Calculated properties

Calculations on a substitutional N impurity at the O site (N_O) (site 2 of 8) in SiO2 (silica) [C2/m, No. 12] (1-in-24 replacement) with r2SCAN+D4 yield a cell spin magnetic moment of 1 Bohr magnetons and a max. atomic spin moment m_s of 0.608 Bohr magnetons.